Task: estimate the HSE06 ΔSCF on r2SCAN+rVV10 geometries result for a C atom (bonded to 3 H and N; one of 8 alike) of intact adsorbed Zr(NMe2)4 on fluorine-terminated (101) surface of α-cristobalite SiO$_{2}$ with 4.9 F atoms/nm² (0.61 nm⁻² coverage) (remark: not checked against measurements; at best metastable, as a reacted form is lower).
Answer: core-level C 1s binding-energy shift (relative to C bonded to 3 H and N in gaseous Zr(NMe2)4, a mean over 8 such atoms) 0.51 eV

Q: What does HSE06 ΔSCF on r2SCAN+rVV10 geometries give for a C atom (in C2H5; bonded to 3 H and C) of the adsorbed product of the step GaEt3 → GaEt2* + Et* on clean m-HfO$_{2}$($\bar{1}$11) (0.76 nm⁻² coverage) (remark: not checked against measurements; the product may have lower forms)?
A: The core-level C 1s binding-energy shift (relative to C bonded to 3 H and C in gaseous GaEt3) is -1.01 eV.